r2SCAN+rVV10 predicts that C₁₃H₈Cu₂N₃O₄ [Cc] has a Pugh's ratio B/G of 3.06, a v_l of 5.06 km s⁻¹, a transverse sound velocity of 2.41 km s⁻¹, a Debye-averaged speed of sound of 2.72 km s⁻¹, a Debye temperature of 368 K and a κ_ph,min of 1.1 W m⁻¹ K⁻¹.
DFT (r2SCAN) predicts that LaWN₃ [Ama2] has a Pugh's ratio B/G of 1.69, a v_l of 4.75 km s⁻¹, a transverse sound velocity of 2.73 km s⁻¹, a Debye-averaged speed of sound of 3.03 km s⁻¹, a Debye temperature of 354 K and a κ_ph,min of 0.87 W m⁻¹ K⁻¹.
DFT (r2SCAN) predicts that PdAg₄Au₇ [P1̄] (remark: metallic, and in good metals electrons carry most of the heat) has a Pugh's ratio B/G of 4.54, a v_l of 3.41 km s⁻¹, a transverse sound velocity of 1.40 km s⁻¹, a Debye-averaged speed of sound of 1.59 km s⁻¹, a Debye temperature of 183 K and a κ_ph,min of 0.52 W m⁻¹ K⁻¹.
DFT (r2SCAN) predicts that YSc2Ni4Ge4 [Immm] (remark: metallic, and in good metals electrons carry most of the heat) has a Pugh's ratio B/G of 1.56, a v_l of 6.03 km s⁻¹, a transverse sound velocity of 3.54 km s⁻¹, a Debye-averaged speed of sound of 3.92 km s⁻¹, a Debye temperature of 469 K and a κ_ph,min of 1.2 W m⁻¹ K⁻¹.
DFT (r2SCAN) gives Sr2Pd4P3 [I-4m2] (remark: metallic, and in good metals electrons carry most of the heat) a Pugh's ratio B/G of 2.49, a v_l of 4.90 km s⁻¹, a transverse sound velocity of 2.51 km s⁻¹, a Debye-averaged speed of sound of 2.81 km s⁻¹, a Debye temperature of 313 K and a κ_ph,min of 0.77 W m⁻¹ K⁻¹.
DFT (r2SCAN) predicts that Li3BP2O8 [P-1] has a Pugh's ratio B/G of 1.93, a v_l of 6.73 km s⁻¹, a transverse sound velocity of 3.72 km s⁻¹, a Debye-averaged speed of sound of 4.15 km s⁻¹, a Debye temperature of 574 K and a κ_ph,min of 1.7 W m⁻¹ K⁻¹.
DFT (r2SCAN) predicts that Y3AlTiS7 [P63] has a Pugh's ratio B/G of 1.73, a v_l of 5.54 km s⁻¹, a transverse sound velocity of 3.17 km s⁻¹, a Debye-averaged speed of sound of 3.52 km s⁻¹, a Debye temperature of 381 K and a κ_ph,min of 0.87 W m⁻¹ K⁻¹.
DFT (r2SCAN) predicts that ZrCo₂Cu [P4/mmm] (remark: metallic, and in good metals electrons carry most of the heat) has a Pugh's ratio B/G of 1.92, a v_l of 5.75 km s⁻¹, a transverse sound velocity of 3.19 km s⁻¹, a Debye-averaged speed of sound of 3.55 km s⁻¹, a Debye temperature of 449 K and a κ_ph,min of 1.2 W m⁻¹ K⁻¹.
r2SCAN+rVV10 predicts that Ca2PbAlF9 [P-1] has a Pugh's ratio B/G of 2.07, a v_l of 4.89 km s⁻¹, a transverse sound velocity of 2.65 km s⁻¹, a Debye-averaged speed of sound of 2.96 km s⁻¹, a Debye temperature of 375 K and a κ_ph,min of 1.0 W m⁻¹ K⁻¹.
r2SCAN+rVV10 predicts that C₂H₁₂F₆N₂Si [Pnnm] has a Pugh's ratio B/G of 3.67, a v_l of 3.73 km s⁻¹, a transverse sound velocity of 1.67 km s⁻¹, a Debye-averaged speed of sound of 1.88 km s⁻¹, a Debye temperature of 273 K and a κ_ph,min of 0.94 W m⁻¹ K⁻¹.
r2SCAN+rVV10 gives C₁₂H₁₂CaN₂O₈ [P2₁/c] a Pugh's ratio B/G of 2.05, a v_l of 4.53 km s⁻¹, a transverse sound velocity of 2.46 km s⁻¹, a Debye-averaged speed of sound of 2.75 km s⁻¹, a Debye temperature of 386 K and a κ_ph,min of 1.2 W m⁻¹ K⁻¹.
DFT (r2SCAN) gives TiW₄B₆ [Cmmm] (remark: metallic, and in good metals electrons carry most of the heat) a Pugh's ratio B/G of 1.51, a v_l of 6.98 km s⁻¹, a transverse sound velocity of 4.14 km s⁻¹, a Debye-averaged speed of sound of 4.58 km s⁻¹, a Debye temperature of 637 K and a κ_ph,min of 1.9 W m⁻¹ K⁻¹.
DFT (r2SCAN) predicts that Ca₂Ni₄GaP₃ [P4̄m2] (remark: metallic, and in good metals electrons carry most of the heat) has a Pugh's ratio B/G of 2.12, a v_l of 6.11 km s⁻¹, a transverse sound velocity of 3.29 km s⁻¹, a Debye-averaged speed of sound of 3.67 km s⁻¹, a Debye temperature of 448 K and a κ_ph,min of 1.2 W m⁻¹ K⁻¹.
r2SCAN+rVV10 predicts that Ta₂Te₃ [P2₁/m] (remark: metallic, and in good metals electrons carry most of the heat) has a Pugh's ratio B/G of 1.50, a v_l of 2.78 km s⁻¹, a transverse sound velocity of 1.65 km s⁻¹, a Debye-averaged speed of sound of 1.83 km s⁻¹, a Debye temperature of 183 K and a κ_ph,min of 0.38 W m⁻¹ K⁻¹.
DFT (r2SCAN) predicts that ScNb2Mn9 [C2/m] (remark: metallic, and in good metals electrons carry most of the heat) has a Pugh's ratio B/G of 1.05, a v_l of 5.22 km s⁻¹, a transverse sound velocity of 3.38 km s⁻¹, a Debye-averaged speed of sound of 3.70 km s⁻¹, a Debye temperature of 446 K and a κ_ph,min of 1.1 W m⁻¹ K⁻¹.
DFT (r2SCAN) gives La2MgIn2 [P4/mbm] (remark: metallic, and in good metals electrons carry most of the heat) a Pugh's ratio B/G of 1.77, a v_l of 3.81 km s⁻¹, a transverse sound velocity of 2.16 km s⁻¹, a Debye-averaged speed of sound of 2.40 km s⁻¹, a Debye temperature of 228 K and a κ_ph,min of 0.46 W m⁻¹ K⁻¹.
DFT (r2SCAN) predicts that Ti4CrAl3 [P4/mmm] (remark: metallic, and in good metals electrons carry most of the heat) has a Pugh's ratio B/G of 2.17, a v_l of 6.81 km s⁻¹, a transverse sound velocity of 3.64 km s⁻¹, a Debye-averaged speed of sound of 4.06 km s⁻¹, a Debye temperature of 484 K and a κ_ph,min of 1.3 W m⁻¹ K⁻¹.
DFT (r2SCAN) predicts that BiGaWO6 [P-31c] has a Pugh's ratio B/G of 2.30, a v_l of 5.41 km s⁻¹, a transverse sound velocity of 2.84 km s⁻¹, a Debye-averaged speed of sound of 3.17 km s⁻¹, a Debye temperature of 405 K and a κ_ph,min of 1.1 W m⁻¹ K⁻¹.
r2SCAN+rVV10 gives ordered Ba₀.₅Ca₀.₅LaTe₂ [P2/m] (remark: metallic, and in good metals electrons carry most of the heat) a Pugh's ratio B/G of 1.90, a v_l of 3.76 km s⁻¹, a transverse sound velocity of 2.09 km s⁻¹, a Debye-averaged speed of sound of 2.33 km s⁻¹, a Debye temperature of 211 K and a κ_ph,min of 0.41 W m⁻¹ K⁻¹.
DFT (r2SCAN) gives TiRhZn [Cmcm] (remark: metallic, and in good metals electrons carry most of the heat) a Pugh's ratio B/G of 2.56, a v_l of 5.63 km s⁻¹, a transverse sound velocity of 2.85 km s⁻¹, a Debye-averaged speed of sound of 3.20 km s⁻¹, a Debye temperature of 388 K and a κ_ph,min of 1.0 W m⁻¹ K⁻¹.
DFT (r2SCAN) predicts that Sr₂IrO₄ [I4/mmm] (remark: metallic, and in good metals electrons carry most of the heat) has a Pugh's ratio B/G of 2.19, a v_l of 5.70 km s⁻¹, a transverse sound velocity of 3.04 km s⁻¹, a Debye-averaged speed of sound of 3.39 km s⁻¹, a Debye temperature of 421 K and a κ_ph,min of 1.1 W m⁻¹ K⁻¹.
DFT (r2SCAN) gives LaAuZnIn [F4̄3m] (remark: metallic, and in good metals electrons carry most of the heat) a Pugh's ratio B/G of 3.34, a v_l of 3.33 km s⁻¹, a transverse sound velocity of 1.54 km s⁻¹, a Debye-averaged speed of sound of 1.73 km s⁻¹, a Debye temperature of 182 K and a κ_ph,min of 0.44 W m⁻¹ K⁻¹.
DFT (r2SCAN) predicts that chalcopyrite CdSiAs2 [I-42d] has a Pugh's ratio B/G of 1.97, a v_l of 4.77 km s⁻¹, a transverse sound velocity of 2.63 km s⁻¹, a Debye-averaged speed of sound of 2.93 km s⁻¹, a Debye temperature of 302 K and a κ_ph,min of 0.67 W m⁻¹ K⁻¹.
DFT (r2SCAN) gives Y₄NiCu₃ [Pm] (remark: metallic, and in good metals electrons carry most of the heat) a Pugh's ratio B/G of 2.73, a v_l of 4.33 km s⁻¹, a transverse sound velocity of 2.15 km s⁻¹, a Debye-averaged speed of sound of 2.41 km s⁻¹, a Debye temperature of 260 K and a κ_ph,min of 0.63 W m⁻¹ K⁻¹.
DFT (r2SCAN) predicts that Cr₄ZnGaC₂ [P6̄m2] (remark: metallic, and in good metals electrons carry most of the heat) has a Pugh's ratio B/G of 1.56, a v_l of 6.27 km s⁻¹, a transverse sound velocity of 3.69 km s⁻¹, a Debye-averaged speed of sound of 4.08 km s⁻¹, a Debye temperature of 532 K and a κ_ph,min of 1.5 W m⁻¹ K⁻¹.
r2SCAN+U gives Ca2FeSbO6 [P21/m] a Pugh's ratio B/G of 1.88, a v_l of 7.52 km s⁻¹, a transverse sound velocity of 4.20 km s⁻¹, a Debye-averaged speed of sound of 4.67 km s⁻¹, a Debye temperature of 612 K and a κ_ph,min of 1.7 W m⁻¹ K⁻¹.
DFT (r2SCAN) gives ordered ScIn₀.₅Al₀.₅ [Pmmm] (remark: metallic, and in good metals electrons carry most of the heat) a Pugh's ratio B/G of 1.63, a v_l of 5.49 km s⁻¹, a transverse sound velocity of 3.19 km s⁻¹, a Debye-averaged speed of sound of 3.54 km s⁻¹, a Debye temperature of 383 K and a κ_ph,min of 0.87 W m⁻¹ K⁻¹.
DFT (r2SCAN) predicts that Ti3Cu2Ga [P4/mmm] (remark: metallic, and in good metals electrons carry most of the heat) has a Pugh's ratio B/G of 2.10, a v_l of 5.77 km s⁻¹, a transverse sound velocity of 3.11 km s⁻¹, a Debye-averaged speed of sound of 3.47 km s⁻¹, a Debye temperature of 422 K and a κ_ph,min of 1.1 W m⁻¹ K⁻¹.
DFT (r2SCAN) predicts that ScNbCo₂Sb₂ [Pmn2₁] has a Pugh's ratio B/G of 1.67, a v_l of 5.74 km s⁻¹, a transverse sound velocity of 3.31 km s⁻¹, a Debye-averaged speed of sound of 3.68 km s⁻¹, a Debye temperature of 419 K and a κ_ph,min of 1.0 W m⁻¹ K⁻¹.
DFT (r2SCAN) predicts that ZnAl₅ [Cmmm] (remark: metallic, and in good metals electrons carry most of the heat) has a Pugh's ratio B/G of 2.05, a v_l of 6.52 km s⁻¹, a transverse sound velocity of 3.55 km s⁻¹, a Debye-averaged speed of sound of 3.96 km s⁻¹, a Debye temperature of 470 K and a κ_ph,min of 1.2 W m⁻¹ K⁻¹.
DFT (r2SCAN) predicts that TiCrFeAl [F4̄3m] has a Pugh's ratio B/G of 1.30, a v_l of 7.12 km s⁻¹, a transverse sound velocity of 4.38 km s⁻¹, a Debye-averaged speed of sound of 4.83 km s⁻¹, a Debye temperature of 608 K and a κ_ph,min of 1.6 W m⁻¹ K⁻¹.
DFT (r2SCAN) predicts that HfZr₂Sb₂ [P4/mbm] (remark: metallic, and in good metals electrons carry most of the heat) has a Pugh's ratio B/G of 2.28, a v_l of 4.52 km s⁻¹, a transverse sound velocity of 2.37 km s⁻¹, a Debye-averaged speed of sound of 2.65 km s⁻¹, a Debye temperature of 280 K and a κ_ph,min of 0.65 W m⁻¹ K⁻¹.